Computed values

We ran DFT-r2SCAN on cubic germanium (Ge) (Fd-3m) (under uniaxial compression along [100], all other stress components relaxed) and found that its relative volume change at 0.8% compressive strain is -0.4 %, its relative volume change at 2% compressive strain is -0.9 %, its relative volume change at 4% compressive strain is -1.8 %, its relative volume change at 6% compressive strain is -2.6 %, its relative volume change at 8% compressive strain is -3.3 % and its relative volume change at 10% compressive strain is -4.0 %.